{"formula": "intermetallic Ta₄Nb₄CoRu", "sg": "No. 65", "xc": "vdW-DF-C09", "theoretical E_gap [eV]": 0.0}
{"formula": "intermetallic BaLa", "sg": "No. 164", "xc": "HSE03+SOC", "theoretical E_gap [eV]": 0.0}
{"formula": "rubidium potassium oxide RbKO₂", "sg": "No. 15", "xc": "HLE16", "theoretical E_gap [eV]": 3.8}
{"formula": "AlGaInBAs₄", "sg": "No. 82", "case": "on the lattice of InGaAlBP4", "xc": "PBEsol", "theoretical E_gap [eV]": 0.8}
{"formula": "cesium rubidium magnesium hydride Cs₂RbMg₃H₉", "sg": "No. 166", "xc": "LC-ωPBE", "theoretical E_gap [eV]": 8.9}
{"formula": "Bi₂O₂S", "sg": "No. 58", "case": "at 12 GPa", "xc": "HSE06", "theoretical E_gap [eV]": 1.5}
{"formula": "Ti4TaAg3Al2", "sg": "P4mm", "xc": "SCAN", "theoretical E_gap [eV]": 0.0}
{"formula": "B1 InAs", "case": "+2% biaxial strain in the (001) plane, other dimensions held", "experiment": "unstrained InAs (sphalerite, F-43m): band gap = 0.36 eV (at Γ)", "xc": "HISS", "theoretical E_gap [eV]": 0.0}
{"formula": "intermetallic Ni₂Li", "sg": "No. 164", "xc": "r2SCAN+rVV10", "theoretical E_gap [eV]": 0.0}
{"formula": "beryllium copper indium telluride Be₂CuInTe₄", "sg": "No. 121", "case": "on the lattice of Be2CuGaTe4", "xc": "HSE06", "theoretical E_gap [eV]": 1.5}
{"formula": "Ac₄N₂Se₃", "sg": "No. 12", "xc": "DSH", "theoretical E_gap [eV]": 2.3}
{"formula": "Mo₂HfSiC₄", "sg": "No. 156", "xc": "LAK", "theoretical E_gap [eV]": 0.0}
{"formula": "Er₂AsO₂", "sg": "No. 139", "xc": "HSE06", "theoretical E_gap [eV]": 0.0}
{"formula": "titanium aluminum antimonide Ti₂AlSb₃", "sg": "No. 115", "xc": "HISS", "theoretical E_gap [eV]": 0.0}
{"formula": "intermetallic PtNi₅", "sg": "No. 187", "case": "+1.5% biaxial strain in the (0001) plane, other dimensions held", "xc": "HSE06", "theoretical E_gap [eV]": 0.0}
{"formula": "radium sulfide RaS₂", "sg": "No. 15", "xc": "HSE06", "theoretical E_gap [eV]": 2.9}